1. the reaction CCHCHCHCC* + O* → CCHCCHCC* + OH* on Ru(10-15): rev-vdW-DF2 (remark: this method missed its lab check; the barrier may be too low, as DFT didn't follow the whole path; the barrier may be far too high, as the path may not begin at the reactant's lowest pose) activation barrier from reactants adsorbed at infinite separation 2.34 eV
2. reaction H2* + F* → HF* + H* on Mo(111): r2SCAN+rVV10//rev-vdW-DF2 (remark: the same calculation in rev-vdW-DF2 missed its lab check; only an estimate, as no saddle converged) activation barrier from reactants adsorbed at infinite separation 0.57 eV